{"formula": "Ruddlesden–Popper Ba3Hf2S7", "sg": "I4/mmm", "case": "(100) face, Ba3Hf2S7-terminated, with Ba3Hf2S7 beneath, from the bulk band edges", "xc": "r2SCAN+rVV10", "electron affinity χ [eV]": 4.0}